* substitutional B on the Zr site in amorphous Ru50Zr50, arithmetic mean over sites: PBEsol on r²SCAN geometries (remark: not checked against measurements; a learned potential made the glass; some hops differ from the host atom's; only 1 site gave a value; sites were chosen for an easy hop of the host's atom) binding energy to a neighbouring Zr vacancy (positive if they attract) -0.45 eV
* substitutional In on the Zr site in amorphous ZrB2, arithmetic mean over sites: RPBE on r²SCAN geometries (remark: not checked against measurements; a learned potential made the glass; sites were chosen for an easy hop of the host's atom) binding energy to a neighbouring Zr vacancy (positive if they attract) 0.30 eV
* substitutional Ge on the Zr site in amorphous ZrB2, arithmetic mean over sites: RPBE on r²SCAN geometries (remark: not checked against measurements; a learned potential made the glass; some hops differ from the host atom's; sites were chosen for an easy hop of the host's atom) binding energy to a neighbouring Zr vacancy (positive if they attract) 0.17 eV